Task: estimate the HSE result for HfMo2Si2C5 (space group P3m1).
Answer: volume 12.2 Å³/atom

Task: estimate the OFR2 result for Bi2Na2O2SSe (space group P4mm) (+0.75% strain applied along the [001] axis).
Answer: volume 18.9 Å³/atom

Task: estimate the r²SCAN result for Sr2PdZnN (space group P4/mmm).
Answer: resistivity from phonons at 300 K (in the basal plane) 44.17 μΩ cm, resistivity from phonons at 300 K (along c) 30.24 μΩ cm, electron-phonon coupling constant λ 0.593 and electrons' mean free path at 300 K 6.209 nm

Q: What does revTPSS give for GeMn5 (space group P-3m1)?
A: The theoretical band gap is 0.00 eV.